monoclinic Sc3Ni4Ga2 (C2/m, #12) | DFT-r2SCAN | Sc 3d orbital occupancy per atom: 1.8 | normalized first moment of the occupied Sc 3d projected density of states about EF: -2.17 eV | Ni 3d orbital occupancy per atom: 8.9 | normalized first moment of the occupied Ni 3d projected density of states about EF: -2.12 eV | Ga 4s orbital occupancy per atom: 1.3 | normalized first moment of the occupied Ga 4s projected density of states about EF: -7.26 eV